Formula & Space group & Case & Functional & Remark & Result \\
\hline
4H-carborundum & - & Pt interstitial defect, 4H polytype, charge -1, spin 1/2, about C1 symmetry, nucleus: Si with 2 C at 1.81 to 1.85 Å, 1 Pt at 2.13 Å and 2 Si at 2.54 to 2.57 Å, with the most spin & hybrid DFT (HSE06) & - & ∫(ρ↑ − ρ↓) dV over the atom's Voronoi cell 0.333 electrons; site-projected net spin of s character (PAW sphere) 0.038 electrons; atomic p spin population ρp (PAW sphere) 0.125 electrons; d-orbital spin population in the atom's PAW sphere 0.015 electrons \\
ferroelectric orthorhombic hafnium(IV) oxide & - & Zr-F pair (Zr_{Hf}–F_{O}), charge 0, spin 1/2, on the O site with 3 Hf at a mean 2.10 Å, about C1 symmetry, nucleus: Hf with 7 O at 2.04 to 2.26 Å, 3.48 Å from the atom with the most spin & DD-PBE0 on HSE06 geometries & the electron may be partly the host's own & ∫(ρ↑ − ρ↓) dV over the atom's Voronoi cell 0.007 electrons \\
HfZrO4 & Pc & Si on Hf's site next to a vacancy of O, polar orthorhombic phase, Hf and Zr in alternate (001) planes, charge -1, spin 1/2, on the O site with 2 Hf and 1 Zr at a mean 2.11 Å, about C1 symmetry, nucleus: Hf with 6 O at 2.01 to 2.28 Å, 3.29 Å from the atom with the most spin & hybrid DFT (HSE06) & - & ∫(ρ↑ − ρ↓) dV over the atom's Voronoi cell 0.062 electrons; site-projected net spin of s character (PAW sphere) 0.001 electrons; atomic p spin population ρp (PAW sphere) 0.002 electrons; d-orbital spin population in the atom's PAW sphere 0.036 electrons \\
diamond cubic Si & Fd-3m & Ag on Si's site next to interstitial H, charge 0, spin 1, about C3v symmetry, nucleus: Si with 4 Si at 2.35 to 2.36 Å, 5.8 Å from the atom with the most spin, mean of 6 alike & hybrid DFT (HSE06) & not fully relaxed & ∫(ρ↑ − ρ↓) dV over the atom's Voronoi cell 0.014 electrons; site-projected net spin of s character (PAW sphere) 0.001 electrons; atomic p spin population ρp (PAW sphere) 0.006 electrons \\
A-type lanthanum sesquioxide & - & Zr on the La site, charge 0, spin 1/2, about Cs symmetry, nucleus: Zr with 5 O at 2.06 to 2.17 Å, part of the defect and with the most spin & DD-PBE0 on HSE06 geometries & this charge is never the stable one & ∫(ρ↑ − ρ↓) dV over the atom's Voronoi cell 0.313 electrons \\